Calculated properties

Formula & System & Theory & Ground-state spin multiplicity \\
\hline
gaseous HfCl2(NEt2)⁺ & rearranged, cation of: dichloro(diethylamido)hafnium & ωB97M-V//ωB97X-D3(BJ) & 1 \\
gaseous AlH(CF3)⁻ & anion of: hydrido(trifluoromethyl)aluminium & ωB97M-V//ωB97X-D3(BJ) & 1 \\
gaseous Ni(dmp)2 & dmp: 3-dimethylaminopropyl & ωB97M-V//PBE0-D3(BJ) & 1 \\
gaseous WI5⁻ & anion of: tungsten pentaiodide & ωB97M-V//ωB97X-D3(BJ) & 3 \\